RPBE on r2SCAN geometries predicts that Be on Hf's site in amorphous Hf41Si11N48 (mean over sites) (remark: not checked against measurements; a learned potential made the glass) has an energy of substitution with Be and Hf chemical potentials taken from the bulk elements of 1.76 eV.